First-principles data

Crystal	System	Method	Sc 3d character of the excess-electron orbital in the rearranged anion [%]	Sc 4s character of the excess-electron orbital in the rearranged anion [%]	Excess-electron orbital weight outside the occupied shells of the isolated atoms (rearranged anion) [%]	r.m.s. radius of the captured electron's orbital in the anion after structural rearrangement [angstrom]
gaseous ScH(tBu)2	name: bis(tert-butyl)hydridoscandium	ωB97M-V//ωB97X-D3(BJ)	47	27	19	2.0